formula & space group & case & functional & remark & electron work function [eV] \\
\hline
intermetallic Pt3Au2 & - & (0001)-oriented film, ~12 Å thick ({111} of the parent cubic lattice), outermost Pt replaced by Pd & hybrid DFT (HSE06) & doubtful & 5.26 \\
intermetallic Sc3Ru2NiSn3 & P-62m & (10-10) surface plane, t_film = 6.4 Å & hybrid DFT (HSE06) & - & 3.80 \\